Computed values

- TiSiO$_{4}$ (P2), at 5 GPa: r2SCAN (remark: doubtful) hole eff. mass (directional harmonic avg.) 3.046 m_e
- Na$_{2}$Sn$_{2}$O$_{3}$ (R$\bar{3}$m): PBEsol hole eff. mass (directional harmonic avg.) 0.232 m_e
- SnGeSi$_{4}$N$_{8}$ (Pm), -1.2% uniaxial strain along [100]: GFN1-xTB (tight binding) hole eff. mass (directional harmonic avg.) 2.485 m_e, strain-induced change in total energy 1.022 meV atom⁻¹, stress along the uniaxial loading direction (positive for tension) -2.174 GPa
- Sn$_{4}$S$_{7}$Se (R3m), +1.2% biaxial strain in the (0001) plane: PW91 (remark: doubtful) hole eff. mass (directional harmonic avg.) 0.829 m_e
- SiO$_{2}$ (Pccn), +3% biaxial strain in the (100) plane, other dimensions held: PBEsol hole eff. mass (directional harmonic avg.) 2.676 m_e, strain-induced change in total energy 19.73 meV atom⁻¹, mean in-plane stress σ$_{∥}$ (positive = tensile) 7.550 GPa
- NaI (Pm$\bar{3}$m): PBEsol hole eff. mass (directional harmonic avg.) 0.771 m_e
- PbHg$_{4}$S$_{5}$ (Imm2), +2% biaxial strain in the (100) plane: PBE hole eff. mass (directional harmonic avg.) 1.610 m_e, strain-induced change in total energy 4.637 meV atom⁻¹, mean in-plane stress σ$_{∥}$ (positive = tensile) 1.294 GPa
- alpha-BeSO$_{4}$: PBE (remark: doubtful) hole eff. mass (directional harmonic avg.) 4.866 m_e
- KLaTi$_{2}$O$_{6}$ (Amm2), +2.25% shear strain between [100] and [001]: PBE (remark: doubtful) hole eff. mass (directional harmonic avg.) 1.293 m_e
- Ge5Si3 (R3m): PBE hole eff. mass (directional harmonic avg.) 0.115 m_e
- Sn$_{3}$SiS$_{4}$Se$_{4}$ (P$\bar{3}$m1): rev-vdW-DF2 (remark: doubtful: the gap is so narrow that the bands may be inverted) hole eff. mass (directional harmonic avg.) 0.517 m_e
- HfSiC$_{2}$ (P6$_{3}$mc): PBEsol hole eff. mass (directional harmonic avg.) 1.118 m_e